DFT results

Crystal	Space group	Functional	Result	observed
Y$_8$Au	P$\bar{6}$2m	HSE06	density of states within about 0.2 eV of the Fermi level 0.521 states/eV per atom	-
Ba2CaUO6	Fm-3m	HSE06	formation energy -3.2 eV/atom	Ba2CaUO6 (perovskite type): formation enthalpy -3295.8 kJ/mol (298.15 K, solution calorimetry)